{"formula": "bare TiN (100) substrate", "case": "Cl atom (bonded to Hf, and to Ti of the surface; one of 2 alike) of intact adsorbed HfCp2Cl2, adsorbed at a surface density of 0.86 × 10¹⁴ per cm²", "xc": "r2SCAN+rVV10", "bond distance R(Cl–Hf) [angstrom]": 2.48, "chlorine–titanium bond distance to the surface [angstrom]": 2.68, "perpendicular height above the outermost heavy atom of the adsorbate-free substrate [angstrom]": 2.6}
{"formula": "Ir(cod)Cp adsorbed on Ir(211) precovered with 1.6 (Cp) per nm²", "case": "1.82 nm² cell, cod: 1,5-cyclooctadiene", "xc": "r2SCAN+rVV10//rev-vdW-DF2", "remark": "the same calculation in rev-vdW-DF2 missed its lab check on clean surfaces", "formation energy (against Ir(cod)Cp(g)) [eV]": -3.53, "adsorption energy difference from the bare surface (positive if weaker) [eV]": 1.06}
{"formula": "thermal ALD of Pt on Pt(111) from Pt(acac)2, then chd", "case": "doses: 10 Pa for 2 s then 100 Pa for 10 s, with 5 s purges, acac: acetylacetonate, chd: 1,3-cyclohexadiene", "xc": "a mean-field microkinetic model on rev-vdW-DF2 (worse than guessing on published processes)", "remark": "this model missed its lab check; the model has no sink for the precursor's carbon, so any that stays limits growth; no growth of Pt, with solid C favoured; that may be false, as this functional puts deposition too far uphill; not yet steady", "net Pt growth per cycle at 300 °C [atoms/nm²]": 0.056}
{"formula": "Si(100)-(2×1), with one H on each dimer atom", "case": "etch step (*Si)2(*SiH)Si• + HBr(g) → (*Si)2(*SiH)SiBr + H(g) (the dangling bond taking Br from HBr), 1.18 nm² cell", "xc": "r2SCAN+rVV10", "remark": "its k-points omit Γ, so the gap may be too wide", "slab valence band maximum (VBM) including surface states, relative to vacuum, before reaction [eV]": -5.10, "E_LUMO (slab, before reaction, vs. vacuum) [eV]": -3.97, "highest occupied energy level of the slab relative to vacuum after the reaction step and removal of any gaseous product [eV]": -5.46}
{"formula": "low quartz (silica)", "case": "Sn_Si-S_O pair, spin-polarized, total moment 0 μB at charge state +2 and 1 μB at charge state +1, not the lowest-energy structure but a metastable one at charge state +2", "xc": "DD-r2SCAN", "remark": "it has rearranged away from the named sites; one charge is never the lowest (negative U); a lower electronic state was found; one vibration describes it poorly; such values missed their lab check", "HR factor, q = +2, starting at the q = +1 geometry": 96, "effective phonon energy ħΩ in charge state +2, along the +2/+1 configuration coordinate [meV]": 29, "HR factor, q = +1, starting at the q = +2 geometry": 200, "effective phonon energy ħΩ in charge state +1, along the +2/+1 configuration coordinate [meV]": 19}
{"formula": "amorphous In-Ga-Zn-O (In:Ga:Zn = 3:2:1)", "case": "Ga atom (with a share of the trapped electrons; neighbours O at 1.86, 1.89 and 1.95 Å; nearest metal Zn at 2.71 Å; 1.67 Å from the defect) at an O vacancy (charge 0; the missing O was bonded to 2 In, 1 Ga and 1 Zn; nearest metals Zn at 1.5 Å, Ga at 1.7 Å, In at 2.2 Å, In at 2.7 Å and In at 3.2 Å)", "xc": "r2SCAN meta-GGA", "remark": "a learned potential made the glass", "increase in s-electron count within the atomic sphere relative to the same atom without the defect": 0.07}
{"formula": "Mo3Al", "sg": "Pm-3n, cubic", "case": "vacancy-assisted Zn migration, Mo-site substitutional–vacancy pair, vacancy also on the Mo site", "xc": "optB86b-vdW on r2SCAN geometries", "remark": "the same calculation in r2SCAN missed its lab check; an upper bound", "diffusion activation energy at constant vacancy concentration [eV]": 2.42}
{"formula": "amorphous Ga-Zn oxide (Ga:Zn = 2:1)", "case": "O atom (bonded to 2 Ga and 1 Zn; 3.11 Å from the defect) at an O vacancy (charge 0; the missing O was bonded to 2 Ga and 1 Zn; nearest metals Ga at 1.4 Å, Zn at 1.7 Å, Ga at 1.8 Å, Zn at 3.3 Å and Ga at 3.5 Å)", "xc": "LAK on r2SCAN geometries", "remark": "such values missed their lab check; a learned potential made the glass", "¹⁷O quadrupolar coupling constant C_Q [MHz]": 4.72}
{"formula": "the aqueous cleavage of the Si-Sb bond of Si(OH)3-SbH2 (a cluster model of antimony-doped silicon) by HF", "case": "3 further explicit waters, etchant at 1 mol/L, associative path", "xc": "r2SCAN-D4/SMD//B3LYP-D4", "remark": "this method missed its lab check", "ΔGPC relative to isolated reactants (T = 25 °C) [kJ mol⁻¹]": -87.3}
{"formula": "non-crystalline TeO2", "case": "reaction Te-O + H2O → Te-OH + H-O of one molecule with one Te-O bond, at the top of the reaction barrier for one typical 1.86 Å bond, first shell of attacked Te: 4 O, of departing O: 2 Te, starting angle at O 156°", "xc": "r2SCAN+rVV10", "remark": "a learned potential made the glass; other bonds change too", "ν_imag (rest of the glass frozen) [cm⁻¹]": 145, "distance of the departing oxygen atom from the attacked tellurium atom [angstrom]": 2.01, "distance from the molecule-derived O to the attacked Te site [angstrom]": 2.36, "r(O_mol···H_transferred) [angstrom]": 1.58, "r(leaving O···transferred H) [angstrom]": 1.00}
{"formula": "alpha-Al2O3", "sg": "R-3c", "case": "C on Al's site next to Ca on Al's site, charge -3, spin 1/2, about C1 symmetry, nucleus: C with 2 O at 1.41 to 1.46 Å, 1 Al at 2.04 Å and 1 Ca at 2.75 Å, part of the defect and with the most spin", "xc": "HSE06 hybrid DFT", "¹³C hyperfine A-tensor eigenvalue closest to zero [MHz]": 225, "¹³C hyperfine principal value A2 (intermediate in magnitude) [MHz]": 228, "principal ¹³C hyperfine coupling constant of largest magnitude [MHz]": 479, "core spin-polarisation contribution to the ¹³C Fermi contact term [MHz]": -90.2}
{"formula": "an extra Ni atom in amorphous Zr2Al2O7", "case": "charge 0, mean over cells' lowest sites", "xc": "r2SCAN+rVV10 on r2SCAN geometries", "remark": "not checked against measurements; a learned potential made the glass; charge or spin leaves the guest in some cells", "E_sol vs. bulk Ni [eV]": 2.06, "solution energy relative to an isolated Ni atom [eV]": -2.79}
{"formula": "IrSi", "sg": "Pnma", "case": "Ni on Si's site, rich limits set by the pure elements or spontaneous vacancies, ignoring other compounds", "xc": "r2SCAN meta-GGA", "remark": "not checked against measurements", "Ni impurity formation energy in the Ir-rich limit, referenced to bulk Ni [eV]": 1.26, "Ni impurity formation energy in the Si-rich limit, referenced to bulk Ni [eV]": 2.72}
{"formula": "a free-standing (-101) film of 8 cation layers cut from monoclinic (P21/c) ZrO2", "case": "with 3 NH3 taken up on each face per 35 Å² cell", "xc": "one-shot HSE06 on r2SCAN+rVV10 orbitals and geometries", "remark": "not checked against measurements; sensitive to the arrangement of H; the k-mesh can miss a band edge", "ionization energy averaged over both surfaces [eV]": 5.08}
{"formula": "an N vacancy near the interface of Si3N4 on GaN(1-100)", "case": "0.5 Å into the GaN from interface 2, at a site bonded to 3 Ga + 1 Si", "xc": "TASK", "remark": "one site in one model; includes a wider rearrangement of the stack; involves a charge at which the stack's own anions bond to each other; not converged with the cell's size; the same calculation in HSE06 missed its lab check", "thermodynamic charge-state transition energy (+3/+1) from the valence band top of GaN [eV]": 0.65}
{"formula": "4H-silicon carbide", "sg": "P6_3mc, hexagonal", "case": "Cl_C-B_C pair, 4H polytype, charge -1, spin 1/2, on the hexagonal site of C and the quasi-cubic site of C, about C1 symmetry, nucleus: Si with 4 C at 1.88 to 1.90 Å and 1 Si at 2.65 Å, 2.65 Å from the atom with the most spin", "xc": "PBEsol on HSE06 geometries", "local spin population from Voronoi analysis [electrons]": 0.053}
{"formula": "reaction CH3CH2I* → CH2CH2I* + H* on Ru(0001) precovered with 1.3 COD per nm²", "case": "1.59 nm² cell, cod: 1,5-cyclooctadiene", "xc": "r2SCAN+rVV10//rev-vdW-DF2", "remark": "the same calculation in rev-vdW-DF2 missed its lab check on clean surfaces' barriers; the saddle is mainly another motion than the bond's breaking; a reactant or product has no intact minimum; further bonds break past the saddle", "transition-state energy relative to the adsorbed reactant [eV]": 0.12}
{"formula": "a-HfO2 with each replaced O exchanged for 2 Br, 0.8 per nm², starting from the bare surface", "case": "recoil ejection of HfBr from the surface, HfBr kicked as a unit along the outward surface normal, shared ligands included, bound by 5 Hf-O and 1 Br-Hf bonds, Hf 1.65 Å below the topmost atom, 1.19 nm² supercell, T = 0 K", "xc": "RPBE on r2SCAN geometries", "remark": "not checked against measurements; a learned potential made the glass", "ΔE for removal of neutral HfBr to infinity (all atoms frozen) [eV]": 18.13}
{"formula": "monoclinic gallium(III) oxide", "case": "Mg_Ga-C_O pair, charge +2, spin 1/2, on the O site with 3 Ga at a mean 1.91 Å and the Ga site with 6 O at a mean 2.00 Å, about C1 symmetry, nucleus: O with 1 C at 1.37 Å and 2 Ga at 1.94 to 2.19 Å, 1.37 Å from the atom with the most spin", "xc": "HSE06 hybrid DFT", "oxygen-17 hyperfine interaction tensor eigenvalue closest to zero [MHz]": 5.74, "¹⁷O HFC principal value Aii (second largest in magnitude) [MHz]": 7.39, "¹⁷O principal hyperfine coupling constant (largest in magnitude) [MHz]": -38.7, "core-polarisation term of the isotropic ¹⁷O HFCC [MHz]": 10.5}
{"formula": "CHCC* on Al/Cu-terminated θ-CuAl2(101)", "xc": "r2SCAN+rVV10//rev-vdW-DF2", "remark": "the same calculation in rev-vdW-DF2 missed its lab check; the surface itself rearranges", "formation energy relative to CH4(g) and H2(g) [eV]": 5.36}
{"formula": "molybdenum mononitride", "sg": "Pnma, orthorhombic", "case": "vacancy-assisted Pd migration, Mo-site substitution plus Mo vacancy, b < c < a cell convention", "xc": "optB86b-vdW on r2SCAN geometries", "remark": "the same calculation in r2SCAN missed its lab check; the perfect host can distort, which makes this less sure; a structure wasn't relaxed in its final electronic state", "diffusion activation energy at constant vacancy concentration [eV]": 2.54}
{"formula": "m-phase ZrO2 (P21/c) containing zinc at 6.25% and molybdenum at 6.25% of all cations", "case": "no applied stress, one SQS realization with cell contents Zr28Zn2Mo2O64", "xc": "DFT (PBEsol)", "remark": "not checked against measurements", "shortest cell edge in the pseudocubic setting [angstrom]": 5.109, "intermediate pseudocubic lattice constant [angstrom]": 5.190, "largest pseudocubic lattice parameter [angstrom]": 5.279}
{"formula": "α-quartz GeO2", "sg": "P3121", "case": "F on O's site next to interstitial H, charge 0, C1 symmetry, atom: the defect's H, with 1 Ge as neighbours", "xc": "r2SCAN meta-GGA", "highest single-atom vibrational wavenumber with all other atoms frozen [cm⁻¹]": 2331, "Einstein wavenumber along the intermediate principal axis (all other atoms fixed) [cm⁻¹]": 937, "lowest principal Einstein frequency of the atom with the rest of the lattice held fixed [cm⁻¹]": 648}
{"formula": "Ruddlesden-Popper Sr4Ti3O10 with Sr-site Pb substitution (x = 2/2 per formula unit)", "case": "space group P-1, lowest-energy configuration sampled, fully relaxed at zero pressure", "xc": "HSE06 on r2SCAN+rVV10 geometries", "remark": "not checked against measurements", "calculated electronic band gap [eV]": 2.72}
{"formula": "O-site N in amorphous In-Zn mixed oxide ([In]:[Zn] = 1:2)", "case": "originally fourfold-coordinated O site, 2.00 Å to Zn, 2.08 Å to In, 2.09 Å to Zn, 2.09 Å to In", "xc": "HISS", "remark": "a learned potential made the glass; not checked against measurements, and a related check on crystals missed; one site in one model; may include the glass's own relaxation; a lower form of another sort isn't counted", "charge-state transition level (−/+) under the CBM [eV]": 0.54}
{"formula": "adsorbate-free anatase TiO2(101)", "case": "reaction AlMe2* → AlMe* + Me* (further dissociation; following AlMe3 → AlMe2* + Me*; the grafted Al is bonded to two O of the surface), surface cell area 1.16 nm²", "xc": "r2SCAN+rVV10", "C-Ti bond length of the newly formed bond in the product [angstrom]": 2.08}
{"formula": "bixbyite indium(III) oxide", "sg": "Ia-3, cubic", "case": "Be_In defect, charge -1, C1 symmetry, local vibrational mode: the 2nd highest of 3 found about its light atoms", "xc": "RPBE at r2SCAN's lattice", "remark": "its lab check passed, but had no case like this", "harmonic vibrational frequency [cm⁻¹]": 743}
{"formula": "cubic yttria", "sg": "Ia-3, cubic", "case": "O_i-Zr_Y pair, charge -1, C1 symmetry, local vibrational mode: the 3rd highest of 3, mostly of atoms other than the defect's O", "xc": "HSE06 at r2SCAN's lattice", "remark": "its lab check passed, but had no case like this; may lie within the host's longitudinal optical band", "harmonic vibrational frequency [cm⁻¹]": 628}
{"formula": "nickel disilicide", "sg": "Fm-3m, cubic", "case": "randomly placed Co atoms on Ni sites, Ni-site fraction 36%, overall site fraction 12.1/100", "xc": "DFT (PBEsol)", "electronic density of states at the Fermi energy, N(EF) [states/(eV atom)]": 0.13}
{"formula": "bare InP(110)", "case": "Cl atom (bonded to In of the surface) of reacted SiCl4 (split into Cl3Si (on P) and Cl (on In)), coverage 0.68 per nm²", "xc": "r2SCAN on r2SCAN+rVV10 geometries", "remark": "other products may be lower", "Bader atomic charge q(Cl) in the electronic ground state [e]": -0.63, "atoms-in-molecules (AIM) charge on Cl with the core vacancy present and its charge counted [e]": 0.06, "adsorbate Bader electron gain in the core-hole state (overstates charge transfer)": 0.27}
{"formula": "amorphous In-Ga-Zn-O (In:Ga:Zn = 2:3:1)", "case": "O atom (bonded to 2 In and 1 Zn; 3.78 Å from the defect) at interstitial H (charge -1; as a hydroxyl; nearest metals Zn at 2.3 Å, Ga at 2.5 Å, In at 2.7 Å, In at 3.0 Å and Ga at 3.1 Å)", "xc": "r2SCAN meta-GGA", "remark": "not checked against measurements; a learned potential made the glass; it may ionize in a larger cell; metals trap two of the electrons, and in HSE06 such forms are almost never as stable as charge +1; includes a lasting rearrangement of the glass; without the cell's charged background, about 0.2 eV higher per unit of positive charge; with the core hole its sign may differ", "initial-state ΔBE(O 1s) vs. the O mean in the defect-free film [eV]": -0.71, "initial-state O 1s core-level shift (CLS) from the same atom's binding energy in the pristine structure [eV]": -0.43}
{"formula": "reaction Ti(N(CH3)2)3(Cp)* → Ti(cyclo[CCHCHCHCH])(N(CH3)2)3* + H* on Si-terminated C54-TiSi2(111) precovered with 8.8 Cl per nm²", "case": "1.82 nm² surface supercell", "xc": "optB88-vdW//rev-vdW-DF2", "remark": "the same calculation in rev-vdW-DF2 missed its lab check on clean surfaces' barriers; the surface itself rearranges; the layer rearranges into a lower form than its reference; an adsorbed state may be short-lived; counts from the reactant's rearranged layer; the top may be too high, as its layer is in a higher form than the reactant's; may include a further rebuilding of the surface", "transition-state energy relative to the adsorbed reactant [eV]": 2.97}